[r2SCAN] Ta4N5 in I4/m, O trapped at a vacancy of N, the lowest of the inequivalent N sites, O next to 5 Ta and 1 N: vibrational energy ħω of O in the fixed host (lowest of three modes) = 45 meV, vibrational energy ħω of O in the fixed host (middle of three modes) = 50 meV, vibrational energy ħω of O in the fixed host (highest of three modes) = 50 meV